Relaxed structures from a DFT study of Ce on Si's site in GeSi3 (P-4m2)

They can include metastable forms and reference structures, such as a clean host or a free molecule. Learned potentials proposed many of the starting structures, and made any amorphous part.

A periodic cell (CeGe12Si35), relaxed in r2SCAN with forces of up to 0.22 eV/Å left:
48
Lattice="-3.8855 -7.7711 -5.4926 3.8855 -7.7711 5.4926 -7.7711 3.8855 5.4926" pbc="T T T"
Si -5.905 -5.927 -2.817
Si -1.926 -7.508 -1.584
Si -5.828 -3.971 -1.52
Si -1.942 -11.556 -1.422
Si -5.833 -7.825 -1.421
Si -1.97 -2.683 -0.546
Ge -3.831 -7.823 -0.08
Ge -7.726 -4.026 -0.08
Ge -3.923 -4.042 -0.064
Ge -0.025 -11.743 0.037
Si -3.779 -2.019 1.303
Si -0.069 -13.758 1.421
Si -3.904 -9.739 1.355
Si -0.024 -9.743 1.382
Si -7.776 -5.907 1.391
Si -3.886 -5.94 1.38
Si -0.006 -5.881 1.386
Si -7.652 -2.178 1.377
Si 0.03 -1.979 1.379
Si -5.832 -9.754 2.73
Si -1.971 -9.75 2.72
Si 1.915 -9.504 2.737
Si -5.832 -5.891 2.738
Si -1.955 -5.861 2.731
Si -5.728 -2.018 2.691
Si -1.913 -1.995 2.735
Si -9.687 -5.701 2.763
Ce -9.64 -0.817 2.763
Si -5.815 -0.069 4.028
Si -5.831 -11.695 4.068
Si -5.847 -7.831 4.103
Si -1.953 -7.811 4.07
Si 1.927 -7.614 4.081
Si -5.836 -3.936 4.064
Si -1.95 -3.928 4.084
Ge -7.81 -3.912 5.433
Ge -3.884 -7.9 5.506
Ge -0.021 -7.79 5.48
Ge -3.911 -3.95 5.48
Ge -0.003 -3.917 5.477
Ge -7.735 -0.062 5.469
Ge -3.889 -0.07 5.471
Si -3.912 -5.904 6.884
Si -0.076 -5.862 6.869
Si -3.892 -1.995 6.875
Si -1.986 -5.868 8.235
Si -5.826 -1.823 8.216
Ge -3.893 -3.934 10.941

A periodic cell (CeGe12Si35, atomic moments summing to 1.4 μB), relaxed in r2SCAN with forces of up to 0.26 eV/Å left:
48
Lattice="-3.8855 -7.7711 -5.4926 3.8855 -7.7711 5.4926 -7.7711 3.8855 5.4926" pbc="T T T"
Si -5.876 -5.927 -2.825
Ce -1.936 -4.726 -2.716
Si -1.934 -7.514 -1.538
Si -5.835 -3.963 -1.529
Si -1.936 -11.556 -1.432
Si -5.825 -7.816 -1.416
Si -1.996 -2.788 -0.59
Ge -3.834 -7.827 -0.056
Ge -0.045 -7.801 -0.053
Ge -7.728 -4.011 -0.088
Ge -0.036 -11.752 0.018
Ge -3.962 -4.027 -0.02
Si -7.646 -2.149 1.346
Si -3.787 -2 1.334
Si -0.089 -13.791 1.35
Si -3.91 -9.745 1.371
Si -0.028 -9.746 1.364
Si -7.764 -5.892 1.383
Si -3.883 -5.94 1.402
Si 0 -5.888 1.392
Si 0.084 -1.964 1.429
Si -5.84 -9.757 2.735
Si -1.965 -9.739 2.715
Si 1.902 -9.508 2.716
Si -5.831 -5.889 2.741
Si -1.943 -5.859 2.735
Si -5.751 -2.009 2.697
Si -1.886 -1.986 2.737
Si -9.654 -5.683 2.785
Si -5.823 -0.052 4.036
Si -5.834 -11.706 4.059
Si -5.849 -7.832 4.101
Si -1.952 -7.804 4.072
Si 1.919 -7.628 4.053
Si -5.839 -3.934 4.066
Si -1.943 -3.925 4.081
Ge -7.797 3.786 5.424
Ge -3.883 -7.888 5.496
Ge -0.01 -7.791 5.471
Ge -3.906 -3.945 5.473
Ge 0.006 -3.911 5.473
Ge -3.89 -0.061 5.472
Ge -7.719 -0.037 5.527
Si -3.904 -5.891 6.878
Si -0.057 -5.86 6.864
Si -3.891 -1.991 6.869
Si -1.977 -5.865 8.222
Si -5.82 -1.825 8.215

A periodic cell (CeGe12Si35, charge +2), relaxed in r2SCAN with forces of up to 0.20 eV/Å left:
48
Lattice="-3.8855 -7.7711 -5.4926 3.8855 -7.7711 5.4926 -7.7711 3.8855 5.4926" pbc="T T T"
Si -5.984 -5.893 -2.722
Si -1.905 -7.484 -1.629
Si -2.026 -11.594 -1.457
Si -5.796 -3.924 -1.456
Si -5.838 -7.811 -1.37
Si -1.937 -3.649 -1.042
Ge -0.128 -11.71 -0.06
Ge -3.808 -7.716 -0.105
Ge -7.708 -4.002 -0.044
Ge -3.965 -3.871 0.091
Si -3.873 -9.672 1.341
Si -0.285 -13.837 1.39
Si -0.058 -9.717 1.364
Si -7.739 -5.901 1.415
Si -3.881 -5.868 1.42
Si 0 -5.878 1.421
Si -7.534 -2.188 1.453
Si -3.843 -1.917 1.456
Si 0.045 -1.947 1.455
Si -5.8 -9.731 2.725
Si -1.972 -9.744 2.72
Si -1.943 -5.835 2.748
Si -9.663 -5.698 2.738
Si 1.885 -9.625 2.771
Si -5.812 -5.852 2.768
Si -5.698 -1.968 2.839
Si -1.907 -1.96 2.765
Si -5.801 -11.661 4.093
Si -5.833 -7.813 4.095
Si -1.897 -7.806 4.051
Si 1.906 -7.715 4.125
Si -5.797 -3.931 4.133
Si -1.953 -3.912 4.095
Si -5.805 -0.01 4.13
Ge -7.812 -3.858 5.407
Ge -7.782 3.772 5.421
Ge -3.795 -7.853 5.469
Ge -0.025 -7.773 5.528
Ge -3.876 -3.945 5.522
Ge -0.029 -3.877 5.495
Ge -3.874 -0.071 5.528
Ge -7.679 -0.008 5.595
Si -3.895 -5.888 6.944
Si -0.093 -5.822 6.893
Si -3.881 -2.003 6.924
Ce -5.871 -8.474 7.367
Si -5.827 -1.92 8.231
Si -1.971 -5.847 8.279

A periodic cell (CeGe12Si35, charge +2, atomic moments summing to 1.3 μB), relaxed in r2SCAN with forces of up to 0.19 eV/Å left:
48
Lattice="-3.8855 -7.7711 -5.4926 3.8855 -7.7711 5.4926 -7.7711 3.8855 5.4926" pbc="T T T"
Si -5.905 -5.91 -2.788
Si -1.925 -7.611 -1.638
Si -5.828 -3.944 -1.51
Si -1.948 -11.598 -1.398
Si -5.835 -7.83 -1.427
Si -1.979 -2.825 -0.643
Ge -3.831 -7.78 -0.113
Ge -7.733 -4.031 -0.074
Ge -0.012 -11.743 0.033
Ge -3.965 -3.974 -0.007
Si -3.888 -9.711 1.346
Si -0.104 -13.82 1.423
Si -0.046 -9.737 1.387
Si -7.746 -5.938 1.375
Si -3.87 -5.919 1.386
Si -0.02 -5.892 1.388
Si -7.632 -2.203 1.39
Si -3.827 -1.972 1.368
Si 0.048 -1.996 1.401
Ce -9.677 -0.72 2.601
Si -5.822 -9.741 2.717
Si -1.98 -9.724 2.725
Si 1.896 -9.444 2.727
Si -5.821 -5.888 2.735
Si -1.952 -5.864 2.743
Si -9.656 -5.768 2.726
Si -5.754 -2.009 2.745
Si -1.904 -1.995 2.732
Si -5.817 -11.685 4.059
Si -5.838 -7.836 4.105
Si -1.954 -7.807 4.096
Si 1.911 -7.594 4.109
Si -5.815 -3.953 4.079
Si -1.947 -3.933 4.082
Si -5.808 -0.045 4.051
Ge -7.811 -3.898 5.394
Ge -7.77 3.803 5.432
Ge -3.894 -7.889 5.52
Ge -0.028 -7.769 5.504
Ge -3.899 -3.959 5.485
Ge -0.011 -3.892 5.477
Ge -7.724 -0.064 5.488
Ge -3.878 -0.096 5.47
Si -3.902 -5.898 6.92
Si -0.065 -5.833 6.877
Si -3.886 -2.012 6.883
Si -1.971 -5.857 8.247
Si -5.824 -1.836 8.2

A periodic cell (CeGe12Si35, charge -2), relaxed in r2SCAN with forces of up to 0.17 eV/Å left:
48
Lattice="-3.8855 -7.7711 -5.4926 3.8855 -7.7711 5.4926 -7.7711 3.8855 5.4926" pbc="T T T"
Si -5.797 -5.783 -2.836
Ce -2.231 -6.663 -2.163
Si -1.952 -11.583 -1.485
Si -5.769 -7.731 -1.478
Si -1.877 -3.854 -1.534
Si -5.801 -3.876 -1.429
Si -1.948 -8.921 -0.526
Ge -7.726 -7.716 -0.051
Ge -3.812 -3.828 -0.059
Ge -3.858 -11.665 -0.01
Ge -7.73 -3.799 0.001
Ge -3.979 -7.737 0.15
Si -0.01 -13.481 1.248
Si -0.056 -9.664 1.337
Si -7.743 -5.775 1.342
Si -3.899 -9.746 1.428
Si -3.88 -5.73 1.409
Si 0.012 -5.713 1.379
Si -3.856 -1.908 1.392
Si 0.024 -1.868 1.363
Si -7.863 -1.896 1.479
Si -9.673 -5.773 2.638
Si -1.943 -9.705 2.741
Si 1.905 -9.679 2.699
Si -5.828 -5.771 2.735
Si -1.918 -5.799 2.737
Si -5.824 -1.891 2.679
Si -1.889 -1.925 2.724
Si -5.844 -9.717 2.762
Si -5.799 -7.732 4.05
Si 1.931 -7.745 3.998
Si -5.844 -3.816 4.041
Si -5.829 -11.646 4.105
Si -1.946 -7.755 4.074
Si -1.932 -3.859 4.08
Si -5.818 0.025 4.053
Ge -7.783 -7.68 5.383
Ge 3.843 -7.713 5.443
Ge -3.875 -7.766 5.505
Ge 0.021 -7.754 5.462
Ge -7.728 -3.752 5.505
Ge -3.892 -3.843 5.468
Ge -7.769 0.099 5.46
Si -3.913 -5.795 6.862
Si -0.025 -5.835 6.883
Si -3.866 -1.9 6.855
Si -1.971 -5.796 8.219
Si -5.807 -1.903 8.198

A periodic cell (CeGe12Si35, charge -2, atomic moments summing to 1.2 μB), relaxed in r2SCAN with forces of up to 0.16 eV/Å left:
48
Lattice="-3.8855 -7.7711 -5.4926 3.8855 -7.7711 5.4926 -7.7711 3.8855 5.4926" pbc="T T T"
Si -5.81 -5.779 -2.854
Ce -2.243 -6.569 -2.105
Si -1.956 -11.607 -1.489
Si -5.788 -7.725 -1.484
Si -1.86 -3.804 -1.509
Si -5.808 -3.882 -1.438
Si -1.915 -8.957 -0.501
Ge -3.819 -3.821 -0.069
Ge -7.734 -7.706 -0.041
Ge -7.73 -3.799 -0.004
Ge -3.971 -7.773 0.118
Si -0.022 -13.497 1.247
Si -0.045 -9.677 1.342
Si -3.911 -9.756 1.431
Si -7.747 -5.761 1.357
Si -3.859 -5.745 1.385
Si 0.016 -5.724 1.366
Si -3.866 -1.913 1.389
Si 0.022 -1.847 1.386
Si -7.861 -1.901 1.477
Si -1.944 -9.706 2.735
Si -9.686 -5.778 2.68
Si -5.81 -5.786 2.719
Si -1.912 -5.811 2.729
Si -5.825 -1.879 2.671
Si -1.907 -1.92 2.722
Si -5.852 -9.719 2.768
Si 1.923 -7.752 3.995
Si -5.811 -3.815 4.018
Si -5.837 -11.645 4.11
Si -1.947 -7.758 4.073
Si -5.801 -7.736 4.054
Si -1.923 -3.86 4.065
Si -5.82 0.034 4.058
Ge -7.789 -7.694 5.389
Ge 3.83 -7.712 5.44
Ge -3.875 -7.765 5.511
Ge 0.018 -7.754 5.465
Ge 0.026 -3.9 5.475
Ge -7.7 -3.775 5.489
Ge -3.88 -3.839 5.456
Ge -7.759 0.113 5.479
Si -3.91 -5.785 6.86
Si -0.039 -5.83 6.884
Si -3.867 -1.897 6.854
Si -5.862 -5.784 8.185
Si -1.978 -5.791 8.222
Si -5.81 -1.922 8.191

A periodic cell (CeGe12Si35, charge -4), relaxed in r2SCAN:
48
Lattice="-3.8855 -7.7711 -5.4926 3.8855 -7.7711 5.4926 -7.7711 3.8855 5.4926" pbc="T T T"
Ce -2.924 -5.679 -3.316
Si -5.871 -5.884 -2.603
Si -1.872 -7.693 -1.467
Si -1.905 -11.662 -1.412
Si -5.757 -3.908 -1.375
Si -1.817 -3.911 -1.393
Si -5.793 -7.797 -1.315
Ge -3.848 -11.646 0.034
Ge -3.77 -7.793 0.018
Ge -11.561 -3.931 0.027
Ge -3.765 -3.849 0.004
Ge -7.739 -7.786 0.087
Ge 0.047 -3.858 0.077
Ge -7.682 -3.794 0.085
Si -1.281 -13.609 0.623
Si 0.051 -9.768 1.414
Si -3.859 -9.72 1.447
Si -7.741 -5.793 1.431
Si -3.824 -5.806 1.382
Si 0.061 -5.841 1.404
Si -3.877 -1.958 1.466
Si 0.058 -1.922 1.461
Si -7.842 -1.894 1.58
Si -5.746 -5.803 2.723
Si -1.884 -5.826 2.748
Si -1.888 -9.752 2.753
Si -5.775 -9.723 2.789
Si 1.965 -5.865 2.805
Si -9.669 -5.791 2.802
Si -5.81 -1.917 2.797
Si -1.899 -1.929 2.775
Si -5.733 -11.663 4.106
Si -1.914 -7.795 4.067
Si 1.997 -7.816 4.117
Si -5.736 -7.73 4.055
Si -5.786 -3.883 4.109
Si -1.901 -3.88 4.09
Si -5.789 0.027 4.133
Ge -7.685 -7.714 5.426
Ge -3.818 -7.808 5.54
Ge 0.025 -7.831 5.504
Ge -7.754 -3.924 5.512
Ge -3.838 -3.889 5.532
Si 0.044 -5.863 6.889
Si -3.87 -5.842 6.918
Si -3.867 -1.962 6.965
Si -1.905 -5.809 8.243
Si -5.792 -5.878 8.271

A periodic cell (CeGe12Si35, charge -4, atomic moments summing to 1.2 μB), relaxed in r2SCAN with forces of up to 0.21 eV/Å left:
48
Lattice="-3.8855 -7.7711 -5.4926 3.8855 -7.7711 5.4926 -7.7711 3.8855 5.4926" pbc="T T T"
Ce -2.973 -5.526 -3.143
Si -5.906 -5.916 -2.657
Si -1.904 -11.625 -1.451
Si -1.837 -7.647 -1.465
Si -5.753 -3.922 -1.424
Si -5.798 -7.824 -1.333
Si -1.714 -3.862 -1.293
Ge -3.826 -11.672 0.024
Ge -3.769 -7.808 0.006
Ge -3.759 -3.888 -0.005
Ge -7.673 -3.824 0.049
Ge -7.723 -7.801 0.083
Ge -11.569 -3.876 0.059
Si -1.27 -13.547 0.562
Si 0.042 -9.76 1.416
Si -3.861 -9.741 1.426
Si -7.737 -5.811 1.418
Si -3.838 -5.835 1.384
Si 0.079 -5.843 1.429
Si -3.899 -1.966 1.44
Si 0.065 -1.861 1.504
Si -7.889 -1.931 1.558
Si -1.901 -9.759 2.739
Si -5.755 -5.807 2.732
Si -1.886 -5.843 2.737
Si 1.97 -9.769 2.801
Si -5.78 -9.736 2.765
Si 1.98 -5.859 2.82
Si -9.648 -5.748 2.81
Si -1.923 -1.951 2.773
Si -5.844 -1.934 2.779
Si -5.735 -7.752 4.033
Si -1.915 -7.797 4.042
Si -5.754 -11.661 4.1
Si 1.996 -7.809 4.134
Si -5.77 -3.885 4.107
Si -1.893 -3.903 4.08
Si -5.767 0.003 4.129
Ge -7.689 -7.697 5.39
Ge -3.819 -7.83 5.527
Ge 0.013 -7.829 5.495
Ge -7.727 -3.907 5.522
Ge -3.823 -3.916 5.534
Ge -7.637 0.068 5.648
Si -3.884 -5.868 6.925
Si -0.018 -5.879 6.898
Si -3.875 -1.976 6.953
Si -1.942 -5.839 8.267

A periodic cell (CeGe12Si35, charge -4, atomic moments summing to 1.8 μB), relaxed in r2SCAN with forces of up to 0.14 eV/Å left:
48
Lattice="-3.8855 -7.7711 -5.4926 3.8855 -7.7711 5.4926 -7.7711 3.8855 5.4926" pbc="T T T"
Ce -2.889 -5.727 -3.246
Si -5.894 -5.872 -2.686
Si -1.913 -11.621 -1.451
Si -5.773 -7.79 -1.36
Si -1.817 -7.69 -1.408
Si -5.757 -3.906 -1.415
Si -1.785 -3.91 -1.334
Ge -3.838 -11.66 0.025
Ge -3.768 -7.802 0.008
Ge -3.777 -3.863 0.011
Ge -7.713 -7.769 0.058
Ge -7.665 -3.821 0.054
Ge 0.082 -3.825 0.115
Si -1.252 -13.588 0.514
Si 0.051 -9.752 1.447
Si -3.88 -9.728 1.431
Si -7.719 -5.798 1.432
Si -3.816 -5.83 1.384
Si 0.074 -5.834 1.419
Si -7.835 -1.938 1.543
Si -3.888 -1.95 1.467
Si 0.067 -1.882 1.483
Si 1.97 -9.777 2.82
Si -5.794 -9.727 2.794
Si -1.912 -9.736 2.751
Si -9.648 -5.751 2.806
Si -5.74 -5.818 2.753
Si -1.877 -5.83 2.756
Si -5.823 -1.925 2.791
Si -1.909 -1.93 2.779
Si -5.747 -11.667 4.112
Si -5.752 -7.761 4.09
Si -1.91 -7.779 4.069
Si 1.969 -7.802 4.091
Si -5.787 -3.886 4.111
Si -1.907 -3.885 4.095
Si -5.78 0.012 4.134
Ge -7.733 -7.687 5.423
Ge 0.019 -7.824 5.507
Ge -3.842 -3.903 5.537
Ge -7.717 3.838 5.483
Ge -3.811 -7.817 5.55
Ge -7.719 -3.923 5.554
Si -3.888 -5.854 6.932
Si -0.015 -5.868 6.901
Si -3.861 -1.948 6.935
Si -1.942 -5.837 8.265
Si -5.788 -1.954 8.292

A periodic cell (CeGe12Si35, charge -3, atomic moments summing to 0.4 μB), relaxed in r2SCAN with forces of up to 0.28 eV/Å left:
48
Lattice="-3.8855 -7.7711 -5.4926 3.8855 -7.7711 5.4926 -7.7711 3.8855 5.4926" pbc="T T T"
Si -5.832 -5.77 -2.817
Ce -1.92 -6.887 -2.353
Si -1.957 -4.052 -1.578
Si -5.796 -7.716 -1.469
Si -1.934 -11.675 -1.423
Si -5.822 -3.857 -1.413
Si -1.948 -9.001 -0.585
Ge -0.08 -3.83 -0.063
Ge -0.044 -15.468 0.013
Ge -3.879 -11.652 0.007
Ge -7.745 -7.723 -0.047
Ge -3.913 -7.646 0.021
Ge -0.004 -7.609 0.008
Ge -7.744 -3.778 0.017
Ge -3.828 -3.822 -0.046
Si 0.008 -13.496 1.383
Si -3.886 -9.662 1.362
Si -0.051 -9.638 1.358
Si -7.762 -5.773 1.358
Si -3.902 -5.721 1.411
Si 0.024 -5.715 1.408
Si -3.851 -1.904 1.397
Si 0.016 -1.917 1.353
Si -7.76 -1.792 1.406
Si 1.891 -9.784 2.745
Si -5.834 -9.686 2.747
Si -1.962 -9.692 2.732
Si -9.709 -5.937 2.651
Si -5.837 -5.762 2.75
Si -1.923 -5.771 2.729
Si -5.804 -1.869 2.693
Si -1.892 -1.907 2.727
Si 1.934 -7.82 4.031
Si -1.931 -7.73 4.046
Si -5.848 -11.607 4.117
Si -5.832 -7.724 4.065
Si -5.878 -3.805 4.054
Si -1.941 -3.846 4.08
Si -5.859 0.032 4.087
Ge -7.773 -7.703 5.469
Ge -3.861 -7.687 5.456
Ge 0.01 -7.744 5.478
Ge -3.913 -3.829 5.472
Si -3.937 -5.773 6.895
Si -0.056 -5.816 6.905
Si -3.89 -1.89 6.879
Si -5.817 -1.963 8.25
Si -1.993 -5.784 8.25

A periodic cell (CeGe12Si35, charge -3, atomic moments summing to 1.5 μB), relaxed in r2SCAN with forces of up to 0.12 eV/Å left:
48
Lattice="-3.8855 -7.7711 -5.4926 3.8855 -7.7711 5.4926 -7.7711 3.8855 5.4926" pbc="T T T"
Si -5.858 -5.772 -2.819
Ce -1.897 -6.869 -2.4
Si -1.945 -4.045 -1.551
Si -5.814 -7.713 -1.468
Si -1.94 -11.718 -1.416
Si -5.826 -3.862 -1.42
Si -1.921 -9.05 -0.551
Ge -0.055 -3.822 -0.054
Ge -0.05 -15.465 0.016
Ge -3.89 -11.646 -0.001
Ge -7.757 -7.7 -0.041
Ge -3.902 -7.662 -0.01
Ge 0.024 -7.681 0.036
Ge -7.747 -3.759 0
Ge -3.838 -3.821 -0.043
Si -0.031 -13.508 1.394
Si -3.886 -9.659 1.364
Si -0.031 -9.684 1.384
Si -7.766 -5.743 1.369
Si -3.909 -5.735 1.396
Si 0.003 -5.728 1.392
Si -3.844 -1.902 1.393
Si 0.024 -1.91 1.379
Si -7.727 -1.774 1.377
Si -1.96 -9.687 2.737
Si -9.704 -5.956 2.7
Si 1.939 -5.874 2.741
Si -5.836 -5.76 2.743
Si -1.934 -5.771 2.717
Si -5.795 -1.864 2.683
Si -1.897 -1.907 2.734
Si 1.906 -9.795 2.756
Si -5.833 -9.667 2.757
Si 1.93 -7.83 4.033
Si -1.924 -7.72 4.038
Si -5.871 -3.804 4.043
Si -5.859 -11.599 4.11
Si -5.83 -7.707 4.072
Si -1.95 -3.851 4.071
Si -5.857 0.04 4.072
Ge -3.849 -7.664 5.445
Ge -7.775 -7.722 5.468
Ge 0.008 -7.734 5.482
Ge -3.916 -3.8 5.475
Si -3.94 -5.754 6.886
Si -0.073 -5.801 6.901
Si -3.89 -1.865 6.89
Si -2.002 -5.769 8.247

A periodic cell (CeGe12Si35, charge -1, atomic moments summing to 0.9 μB), relaxed in r2SCAN with forces of up to 0.19 eV/Å left:
48
Lattice="-3.8855 -7.7711 -5.4926 3.8855 -7.7711 5.4926 -7.7711 3.8855 5.4926" pbc="T T T"
Si -5.879 -5.927 -2.835
Ce -1.9 -4.71 -2.643
Si -1.925 -7.516 -1.55
Si -5.813 -3.979 -1.519
Si -1.939 -11.551 -1.441
Si -5.824 -7.816 -1.418
Si -1.963 -2.645 -0.524
Ge -3.827 -7.83 -0.062
Ge -7.718 -4.012 -0.089
Ge -0.036 -11.759 0.019
Ge -0.045 -7.819 -0.048
Ge -3.913 -4.026 -0.038
Si -3.799 -2.016 1.336
Si -0.051 -13.772 1.388
Si -0.02 -9.753 1.372
Si -3.906 -9.75 1.363
Si -7.778 -5.894 1.385
Si -3.891 -5.934 1.386
Si -0.001 -5.89 1.382
Si -7.68 -2.168 1.372
Si 0.036 -1.973 1.381
Si -5.839 -9.758 2.727
Si -1.963 -9.752 2.722
Si -5.837 -5.89 2.738
Si -1.95 -5.862 2.728
Si -5.751 -2.009 2.691
Si -1.907 -1.983 2.732
Si -9.69 -5.686 2.765
Si -5.827 -0.066 4.036
Si -5.831 -11.701 4.058
Si -5.849 -7.834 4.099
Si -1.951 -7.808 4.073
Si 1.925 -7.642 4.065
Si -5.843 -3.93 4.063
Si -1.944 -3.918 4.073
Ge -3.882 -7.901 5.503
Ge -0.014 -7.8 5.486
Ge -3.901 -3.944 5.463
Ge 0.003 -3.921 5.47
Ge -7.74 -0.057 5.485
Ge -3.889 -0.06 5.467
Si -3.912 -5.889 6.865
Si -0.067 -5.866 6.872
Si -3.897 -1.993 6.865
Si -1.987 -5.87 8.224
Si -5.849 -5.631 8.2
Si -5.829 -1.834 8.218
Ge -3.9 -3.951 10.92

A periodic cell (CeGe12Si35, charge +1, atomic moments summing to 0.9 μB), relaxed in r2SCAN with forces of up to 0.34 eV/Å left:
48
Lattice="-3.8855 -7.7711 -5.4926 3.8855 -7.7711 5.4926 -7.7711 3.8855 5.4926" pbc="T T T"
Si -5.812 -5.827 -2.847
Ce -1.845 -5.881 -1.81
Si -5.837 -7.757 -1.485
Si -5.84 -3.909 -1.476
Si -1.94 -11.668 -1.447
Si -1.935 -3.248 -1.14
Si -1.966 -8.522 -1.024
Ge -0.014 -15.505 -0.021
Ge -0.008 -11.714 -0.007
Ge -3.978 -7.821 0.036
Ge -7.756 -3.85 -0.047
Ge -3.944 -3.841 0.011
Si -7.717 -5.818 1.301
Si -7.821 -1.924 1.349
Si 0.071 -13.62 1.429
Si -3.924 -9.764 1.44
Si -0.017 -9.783 1.41
Si -3.856 -5.825 1.382
Si -0.038 -5.819 1.354
Si -3.886 -1.904 1.416
Si 0.002 -1.891 1.391
Si -9.672 -5.928 2.598
Si -1.954 -9.703 2.741
Si -5.829 -5.849 2.708
Si -1.933 -5.826 2.736
Si -1.924 -1.951 2.73
Si -5.874 -1.923 2.669
Si -5.87 -9.725 2.754
Si 1.937 -7.695 4.047
Si -5.827 -3.879 4.006
Si -5.835 0.012 4.015
Si -5.845 -11.671 4.074
Si -5.838 -7.775 4.071
Si -1.942 -7.76 4.066
Si -1.938 -3.88 4.065
Ge -3.898 -3.87 5.446
Ge -3.884 -0.001 5.426
Ge -3.883 -7.776 5.453
Ge -0.002 -7.759 5.465
Ge -7.708 -3.953 5.521
Ge 0 -3.882 5.467
Ge -7.709 0.066 5.506
Si -3.865 -5.822 6.821
Si -3.891 -1.932 6.846
Si -0.017 -5.823 6.864
Si -5.816 -5.671 8.113
Si -1.961 -5.81 8.2
Si -5.84 -1.914 8.182

A periodic cell (CeGe12Si35), relaxed in r2SCAN:
48
Lattice="-3.8855 -7.7711 -5.4926 3.8855 -7.7711 5.4926 -7.7711 3.8855 5.4926" pbc="T T T"
Si -6.203 -6.047 -2.644
Si -1.99 -11.654 -1.522
Si -1.883 -7.866 -1.358
Si -5.942 -3.983 -1.385
Si -1.81 -3.91 -1.382
Si -5.898 -7.922 -1.349
Ge -3.862 -3.922 -0.078
Ge -3.884 -7.812 -0.033
Ge -7.851 -3.906 0.016
Ge -0.047 -15.193 0.186
Si -3.843 -5.844 1.319
Si 0.011 -1.777 1.34
Si -3.897 -9.767 1.358
Si 0.03 -9.709 1.37
Si -7.765 -5.86 1.389
Si 0.022 -5.819 1.395
Si -7.649 -1.96 1.376
Si -3.834 -1.989 1.358
Ce -0.045 -12.648 2.057
Si -5.823 -9.758 2.723
Si -1.959 -9.809 2.708
Si -1.931 -5.893 2.714
Si -9.734 -5.823 2.687
Si -5.767 -5.798 2.651
Si -5.744 -1.952 2.723
Si -1.9 -2.01 2.704
Si 1.954 -9.741 2.761
Si 1.935 -5.898 2.758
Si -9.368 -2.061 2.889
Si -5.726 -7.74 3.934
Si -1.938 -7.852 4.047
Si -5.801 -3.898 4.05
Si -1.934 -3.947 4.048
Si -5.944 -11.638 4.144
Si -5.816 -0.003 4.068
Si 1.989 -7.79 4.153
Ge -7.726 -7.59 5.115
Ge -3.878 -7.789 5.468
Ge -0.012 -7.823 5.462
Ge -7.727 -3.88 5.499
Ge -3.873 -3.911 5.468
Ge 0.008 -3.934 5.459
Ge -3.923 -0.071 5.547
Ge -7.701 0.066 5.555
Si -0.172 -5.881 6.855
Si -3.925 -5.844 6.868
Si -3.91 -2.007 6.915
Si -2.041 -5.805 8.258

A periodic cell (CeGe12Si35, atomic moments summing to 1.4 μB), relaxed in r2SCAN with forces of up to 0.20 eV/Å left:
48
Lattice="-3.8855 -7.7711 -5.4926 3.8855 -7.7711 5.4926 -7.7711 3.8855 5.4926" pbc="T T T"
Si -6.083 -6.039 -2.578
Si -1.999 -11.703 -1.472
Si -1.905 -7.843 -1.38
Si -5.882 -3.998 -1.375
Si -1.877 -3.964 -1.417
Si -5.871 -7.939 -1.318
Ge -3.858 -3.932 -0.052
Ge -3.868 -7.826 -0.002
Ge -7.812 -3.911 0.017
Ge 0.024 -3.805 0.032
Ge -0.028 -15.309 0.092
Si -3.842 -5.856 1.348
Si -3.89 -9.761 1.401
Si 0.012 -9.588 1.438
Si -7.754 -5.871 1.398
Si 0.009 -5.755 1.415
Si -7.701 -1.992 1.432
Si -3.844 -2.008 1.39
Si 0.01 -1.808 1.357
Ce -0.158 -12.633 1.483
Si -5.832 -9.795 2.748
Si -1.932 -5.899 2.742
Si -9.722 -5.845 2.71
Si -5.768 -5.846 2.696
Si -5.764 -1.982 2.745
Si -1.903 -2.019 2.729
Si -1.961 -9.812 2.756
Si 1.931 -5.921 2.772
Si -9.562 -2.056 2.801
Si -5.708 -7.813 4.008
Si -5.892 -11.699 4.124
Si -1.926 -7.854 4.085
Si 1.968 -7.843 4.122
Si -1.923 -3.957 4.078
Si -5.799 -3.92 4.077
Si -5.822 -0.039 4.089
Ge -7.73 -6.911 4.825
Ge -3.853 -7.822 5.523
Ge 0.01 -7.837 5.497
Ge -3.867 -3.919 5.496
Ge 0.006 -3.942 5.522
Ge -7.743 -3.793 5.501
Ge -3.919 -0.082 5.552
Si -3.907 -5.86 6.884
Si -0.073 -5.905 6.908
Si -3.911 -2.009 6.934
Si -5.817 -5.886 8.249
Si -1.992 -5.858 8.256

A periodic cell (CeGe12Si35, charge +2), relaxed in r2SCAN with forces of up to 0.16 eV/Å left:
48
Lattice="-3.8855 -7.7711 -5.4926 3.8855 -7.7711 5.4926 -7.7711 3.8855 5.4926" pbc="T T T"
Si -6.127 -6.067 -2.737
Si -2.009 -11.679 -1.489
Si -1.895 -7.869 -1.354
Si -5.948 -3.936 -1.371
Si -1.819 -3.893 -1.353
Si -5.891 -7.902 -1.349
Ge -3.889 -7.792 -0.033
Ge -7.856 -3.923 0.019
Ge -3.879 -3.89 -0.02
Ge -0.043 -15.23 0.19
Si -3.899 -9.749 1.346
Si -3.861 -5.85 1.346
Si 0.029 -9.657 1.392
Si -7.762 -5.863 1.401
Si 0.005 -5.819 1.416
Si -7.63 -1.957 1.366
Si -3.843 -1.948 1.386
Si 0.008 -1.799 1.412
Ce -0.019 -12.374 2.298
Si -1.976 -9.76 2.707
Si -5.818 -9.736 2.702
Si -1.946 -5.877 2.717
Si -9.703 -5.839 2.718
Si -5.789 -5.786 2.669
Si -1.919 -2.01 2.732
Si -5.753 -1.945 2.742
Si -9.405 -2.104 2.813
Si -5.728 -7.748 3.956
Si -5.928 -11.593 4.147
Si -1.954 -7.817 4.063
Si -5.781 -3.893 4.057
Si -1.939 -3.948 4.064
Si -5.816 0.008 4.078
Si 1.951 -7.737 4.174
Ge -7.734 -7.675 5.148
Ge -3.884 -7.783 5.48
Ge -0.041 -7.798 5.476
Ge -3.867 -3.904 5.476
Ge -0.01 -3.92 5.467
Ge -7.715 -3.846 5.458
Ge -3.922 -0.048 5.538
Ge -7.691 0.063 5.553
Si -3.911 -5.835 6.877
Si -0.186 -5.845 6.873
Si -3.901 -1.986 6.898
Si -5.83 -1.996 8.228
Si -5.793 -5.824 8.271
Si -2.051 -5.793 8.288
